{"compound": "Ga2Al2N3As", "space_group": "Cmm2, orthorhombic", "method": "PBEsol", "remark": "without LO-TO splitting", "highest optical phonon frequency at Γ [1/cm]": 572}